First-principles data

Task: estimate the DFT (PBEsol) result for a (010)-oriented surface of BaCaSi in #62 (5.0 Å slab).
Answer: surface energy 0.51 J/m2

Task: estimate the DFT (PBEsol) result for a (100)-oriented surface of Rh₃BSn in #140 (8.6 Å slab).
Answer: surface energy 1.90 J/m2